Calculations on PuBr3-type neodymium(III) bromide with r2SCAN+rVV10 yield a mean Bader basin volume (Nd) of 18.9 Å³ and a mean Bader basin volume (Br) of 33.4 Å³. With r²SCAN, we obtain for Pd4Ce2LaGe2Si2 (Immm) a mean Bader basin volume (La) of 22.3 Å³, a mean Bader basin volume (Ce) of 20.7 Å³, a mean Bader basin volume (Pd) of 21.4 Å³, a mean Bader basin volume (Ge) of 23.0 Å³ and a mean Bader basin volume (Si) of 15.0 Å³. Calculations on MgCo6Ga5 (Immm) with r²SCAN yield a mean Bader basin volume (Mg) of 4.7 Å³, a mean Bader basin volume (Co) of 12.9 Å³ and a mean Bader basin volume (Ga) of 12.2 Å³. Calculations on Pt7Ca3Si2 (R-3m) with r²SCAN yield a mean Bader basin volume (Ca) of 13.3 Å³, a mean Bader basin volume (Pt) of 22.6 Å³ and a mean Bader basin volume (Si) of 8.8 Å³. Calculations on In4PtEu (Cmcm) with r²SCAN yield a mean Bader basin volume (Eu) of 21.3 Å³, a mean Bader basin volume (Pt) of 25.6 Å³ and a mean Bader basin volume (In) of 24.2 Å³. With r2SCAN+rVV10, we obtain for FeCuRb2Se4 (Fddd) a mean Bader basin volume (Rb) of 27.0 Å³, a mean Bader basin volume (Cu) of 14.1 Å³, a mean Bader basin volume (Fe) of 12.4 Å³ and a mean Bader basin volume (Se) of 34.8 Å³. With r²SCAN, we obtain for PaCe2O6 (P-3m1) a mean Bader basin volume (Ce) of 15.9 Å³, a mean Bader basin volume (Pa) of 14.9 Å³ and a mean Bader basin volume (O) of 12.8 Å³. With r²SCAN, we obtain for Ba5SnGe2 (I4/mcm) a mean Bader basin volume (Ba) of 34.2 Å³, a mean Bader basin volume (Sn) of 67.6 Å³ and a mean Bader basin volume (Ge) of 41.5 Å³. Calculations on BAsO3 (P2_1/c) with r2SCAN+rVV10 yield a mean Bader basin volume (B) of 1.7 Å³, a mean Bader basin volume (As) of 15.4 Å³ and a mean Bader basin volume (O) of 15.1 Å³. Calculations on Y4Rh2Ir (R-3m) with r²SCAN yield a mean Bader basin volume (Y) of 16.4 Å³, a mean Bader basin volume (Rh) of 32.5 Å³ and a mean Bader basin volume (Ir) of 27.5 Å³. Calculations on NiO12S2 (P-1) with r2SCAN+rVV10 yield a mean Bader basin volume (Ni) of 7.2 Å³, a mean Bader basin volume (S) of 3.7 Å³ and a mean Bader basin volume (O) of 14.9 Å³. With r2SCAN+U+rVV10, we obtain for MnTlNaBr4 (P2_1/m) a mean Bader basin volume (Na) of 10.4 Å³, a mean Bader basin volume (Tl) of 32.1 Å³, a mean Bader basin volume (Mn) of 14.2 Å³ and a mean Bader basin volume (Br) of 39.9 Å³.